The reaction O-H* + MoCl5 → O-MoCl4* + HCl at a full inhibitor layer of pinacolborane (bound by HBpin + H* → BC6H12O2* + H2; 2.8 per nm²), less one molecule per cell, on a-SiO2 (4.1 OH/nm²) (1.45 nm² cell, gas at 10 Pa) was studied in transition-state theory on optB88-vdW//r²SCAN+rVV10 (remark: not checked against measurements; one patch of a glass that a learned potential made; the slab has a lower form; with estimated vibrations), where its log10 of the net rate per site in s⁻¹, ignoring competing reactions (250 °C) equals -2.0, its log10 of the net rate per site in s⁻¹, ignoring competing reactions (400 °C) equals -1.8 and its log10 of the net rate per site in s⁻¹, ignoring competing reactions (550 °C) equals -1.5.
The reaction Mo(C6H6)2 → Mo(C6H6)* + C6H6 on hydroxylated monoclinic ZrO2(-111), with 4.5 bridging OH per nm² (1.33 nm² cell, gas at 10 Pa) was studied in transition-state theory on r²SCAN+rVV10 (remark: this method missed its lab check on sticking probabilities; a lower path may exist; a structure isn't fully relaxed; from a constrained structure, not a true saddle; with estimated vibrations), where its log10 of the net rate per site in s⁻¹, ignoring competing reactions (150 °C) equals -18.0, its log10 of the net rate per site in s⁻¹, ignoring competing reactions (250 °C) equals -14.6, its log10 of the net rate per site in s⁻¹, ignoring competing reactions (350 °C) equals -12.3 and its log10 of the net rate per site in s⁻¹, ignoring competing reactions (450 °C) equals -10.6.
The reaction O-H* + SiMe3(OMe) → O-SiMe3* + MeOH (SiMe3(OMe) = methoxytrimethylsilane) on a-HfO2 (6.7 OH/nm²) (1.19 nm² cell, gas at 10 Pa) was studied in transition-state theory on r²SCAN+rVV10 (remark: this method missed its lab check on sticking probabilities; one patch of a glass that a learned potential made), where its log10 of the net rate per site in s⁻¹, ignoring competing reactions (150 °C) equals -1.1, its log10 of the net rate per site in s⁻¹, ignoring competing reactions (250 °C) equals -1.4, its log10 of the net rate per site in s⁻¹, ignoring competing reactions (350 °C) equals -1.6 and its log10 of the net rate per site in s⁻¹, ignoring competing reactions (450 °C) equals -1.8.
Within transition-state theory on optB88-vdW//r²SCAN+rVV10, the reaction [C4H9S]* + MoCl5 → Cl* + [C4H9S]MoCl4 at a full inhibitor layer of butanethiol (bound by BuSH + OH* → C4H9S* + H2O; 5.6 per nm²) on Cu2O(100) with bridging OH at an areal density of 5.6/nm², standing in for copper's native oxide (1.43 nm² cell, gas at 10 Pa) (remark: not checked against measurements; a higher saddle may lie on the way; a surface atom is drawn up, over an unknown barrier; from a constrained structure, not a true saddle; includes a rearrangement of the surface; other bonds change too; the adsorbed precursor is ionized, so this holds only at about one per cell; the top may be a constrained point on the way into the layer; with estimated vibrations) is found to have a log10 of the net rate per site in s⁻¹, ignoring competing reactions (250 °C) of -21.2, a log10 of the net rate per site in s⁻¹, ignoring competing reactions (400 °C) of -16.4 and a log10 of the net rate per site in s⁻¹, ignoring competing reactions (550 °C) of -13.4.